## Hf₂TaTe₆ (C2/m)
r2SCAN+D3(BJ) results
average volume per atom: 30.0 A^3/atom

## RuSn₂ (I4/mcm), W substituting for Sn, 6.25% W doping
DFT (r2SCAN) results
cell length a: 6.343 Å
unit cell dimension c: 5.776 Å
⟨dNN⟩ (dopant site, 15-fold coordination): 3.190 Å
volume change per atom: -1.069 %

## Sn₃Si₅CGe₇ (Cm)
TM results
density of states within about 0.4 eV of the Fermi energy: 0.108 states/eV per atom

## Mg₂YGa₄ (001) (C2/c), film thickness 5.7 Å
DFT-PBEsol results
average nearest-neighbor distance: 2.638 Å
height difference between the highest and lowest nuclei in the film: 5.405 Å
min. internuclear distance: 2.504 Å

## La₂PdZnAs₂O₂ (P4̄m2), S substituting for As, 1 in every 8 substituted
vdW-DF3-opt2 results
remark: doubtful: it includes the strain energy of another functional's geometry
energy of substitution: -1.12 eV

## Au12CuIn3 (Amm2), neutral In-on-Au antisite (site 3 of 7), 32-atom cell, from the pure elements
hybrid DFT (HSE06) results
remark: doubtful: it includes the strain energy of another functional's geometry
formation enthalpy: -0.31 eV

## RbTiSe₂ (001) (C2/c), film thickness 8.3 Å
hybrid DFT (HSE06) results
average nearest-neighbor distance: 2.688 Å
height difference between the highest and lowest nuclei in the film: 6.902 Å
min. internuclear distance: 2.296 Å

## Cu₂RhI₆ (R3̄)
HSE06+D3(BJ) results
remark: doubtful: it includes the strain energy of another functional's geometry
formation energy from the elements: -0.55 eV/atom

## Zn₃Ga₅ (R3̄m)
WC results
calculated band-gap energy: 0.00 eV

## FeCo5 (Cmmm)
DFT-PBEsol results
average volume per atom: 10.6 A^3/atom

## B-vanadium pentoxide (C2/c), Ag substituting for vanadium, 1 in every 8 substituted
DFT (r2SCAN) results
cell length a: 12.01 Å
cell length b: 4.670 Å
unit cell dimension c: 5.290 Å
⟨dNN⟩ (dopant site, 3-fold coordination): 1.985 Å
volume change per atom: 1.168 %

## Zr2BrCl5 (Amm2), S substituting for Cl (site 1 of 3), 1 in 20
r2SCAN+D3(BJ) results
cell length a: 6.076 Å
cell length b: 10.98 Å
unit cell dimension c: 6.498 Å
⟨dNN⟩ (dopant site, 2-fold coordination): 2.433 Å
volume change per atom: -0.666 %

## zinc selenide (ZnSe) (R3m), (112̄0)-oriented surface, film thickness 8.0 Å
DFT-PBEsol results
surface energy γ: 0.38 J/m2
expt.: ZnSe (F-43m): surface energy 0.6 J/m² ((110) face, fracture energy, fracture experiments)

## FeCo4Ge, (100) film, about 15 Å thick (on the ordered crystal's own axes)
HISS results
remark: doubtful
work function Φ: 3.91 eV

## Ni₃CuAl₃ (112̄0) (R3m), film thickness 6.7 Å
hybrid DFT (HSE06) results
calculated band-gap energy: 0.00 eV

## Nb₁₂Ga₆B₅C (P3̄1m)
DFT (r2SCAN) results
formation energy from the elements: -0.56 eV/atom

## Sn₃TeO₄Br₂ (Amm2)
MACE-MPA-0 (machine-learned potential) results
remark: doubtful: it relaxed to a cell whose proportions differ from the given one's by over 8%
B0: 35 GPa

## RhCoCu2Al6 (P3m1), (11-20) surface, 6.1 Å film
hybrid DFT (HSE06) results
calculated band-gap energy: 0.00 eV

## Nb5B2P (Fmmm), As substituting for P, 1 in 4
r2SCAN+D3(BJ)-ATM+SOC results
density of states within about 0.4 eV of the Fermi energy: 0.265 states/eV per atom

## Sr₃CaN₂H₂ (R3̄m)
DFT-PBEsol results
average volume per atom: 18.2 A^3/atom

## CdMn2Br6, sheet
DFT-PBEsol results
maximum site-projected spin moment: 4.490 μ_B

## AgSbSeS₂ (Cm)
DFT (r2SCAN) results
average distance from Se to its 3 nearest neighbors: 2.616 Å
average distance from S to its 3 nearest neighbors: 2.589 Å

## lead diselenide (PbSe₂) (I4/mcm), Lu substituting for Pb, 1 in every 8 substituted
DFT-PBEsol results
cell length a: 6.368 Å
unit cell dimension c: 7.601 Å
⟨dNN⟩ (dopant site, 8-fold coordination): 2.926 Å
volume change per atom: -1.907 %

## YScCTe (112̄0) (P6₃mc), film thickness 3.7 Å
PET-OMAD-S (machine-learned potential) results
surface energy γ: 0.80 J/m2

## HfZr₃O (Pm3̄m)
hybrid DFT (HSE06) results
average volume per atom: 18.5 A^3/atom

## Ag₂ZnCoTeO₆ (C2)
DFT-PBEsol results
optical reflectance for 589 nm light: 15.56 %
refractive index at a wavelength of 589 nm: 2.257
k at 589 nm: 0.290
refractive index at a wavelength of 193 nm: 1.707
k at 193 nm: 1.092

## KIBr2 (R-3m), (11-20) surface, 7.9 Å film
SCAN results
EA: 3.81 eV

## antifluorite lithium oxide, Mn substituting for Li, 1 in every 32 substituted
DFT (r2SCAN) results
remark: doubtful
cell spin magnetic moment: 4 μ_B

## IrCo₇Ni₂ (100) (C2/m), film thickness 12.5 Å
HISS results
calculated band-gap energy: 0.00 eV

## hafnium nitride (HfN) (P6₃/mmc)
HISS results
remark: doubtful
average electron speed at the Fermi level: 6.376 10⁵ m/s

## Sr₂Au₄Zn₃Ga (P4̄m2), neutral Zn vacancy (4-fold site), 30-atom cell, chemical potentials of the pure elements
DFT-PBEsol results
formation enthalpy: 0.84 eV

## Co2Ni7, (11-20) film, about 8 Å thick ({211} on the underlying cubic axes), with Al for the outermost Ni
hybrid DFT (HSE06) results
net spin moment: 0.89 μB per atom